Calculated properties

Formula; Space group; Functional; Result
Al₄Ni₁₅V; P4/mmm; r2SCAN meta-GGA; "resistivity times mean free path along worst axis 50.9 ×10⁻¹⁶ Ω m²; spin polarisation of current 22 %"
Fe₃N (triiron nitride); C222₁; r2SCAN meta-GGA; resistivity times mean free path along worst axis 24.3 ×10⁻¹⁶ Ω m²
Sc2CuAuSn2; Pm; r2SCAN meta-GGA; resistivity times mean free path along worst axis 206 ×10⁻¹⁶ Ω m²
InAgSr₂; P2₁/m; r2SCAN meta-GGA; resistivity times mean free path along worst axis 70.3 ×10⁻¹⁶ Ω m²